First-principles data

* Cu(111)/Ca₂Ge(100), fit 2: r²SCAN+rVV10 shortest distance across 2.45 Å, interface dipole 2.93 eV
* monoclinic Ga₂O₃(100) with a LaCuO₂(011̄2) overlayer: r²SCAN+rVV10 with HSE06 band edges valence offset (film less substrate) 1.68 eV, conduction offset (film less substrate) 1.33 eV
* YCuO₂(101̄0)/NaErS₂(0001): r²SCAN+rVV10 work of separation 0.376 J/m², shortest distance across 2.23 Å, interface dipole 0.598 eV
* rock salt-type MgO(110) with a RuAl(110) overlayer: r²SCAN+rVV10 spacing 2.21 Å